{"compound": "thermal ALD of Ru on Ru(0001) from Ru(acac)3, then B2H6", "system": "doses: 10 Pa for 2 s then 100 Pa for 10 s, with 5 s purges, acac: acetylacetonate", "method": "a mean-field microkinetic model on rev-vdW-DF2 (worse than guessing on published processes)", "remark": "this model missed its lab check; the model has no sink for the precursor's carbon, so any that stays limits growth; no growth of Ru, with solid B favoured; that may be false, as this functional puts deposition too far uphill", "net Ru growth per cycle (200 °C) [atoms/nm²]": 0.00, "net Ru growth per cycle (300 °C) [atoms/nm²]": 0.00, "net Ru growth per cycle (400 °C) [atoms/nm²]": 0.00}